Simulation summary

HCl adsorbed on I-precovered Ir(111) with 5.8 I atoms per nm², 1.03 nm² cell / rev-vdW-DF2 / Cl–H bond distance in the adsorbate: 1.36 Å